formula & case & theory & r(Ni-I) at the TS, bond formed [Å] & r‡(Ni-I), shorter of two cleaved bonds [Å] & Ni-I interatomic distance at the saddle point, longer of two bonds the reaction breaks [Å] & lower bound on ν‡, the imaginary frequency at the saddle point [cm⁻¹] \\
\hline
(111) surface of nickel carrying 1.2 I per nm² on the terrace & etch step *Ni + *I → NiI(g) (the Ni is an adatom, and takes I from the terrace), surface unit cell of 0.83 nm² & r2SCAN+rVV10 & 3.54 & 2.59 & 2.59 & 53 \\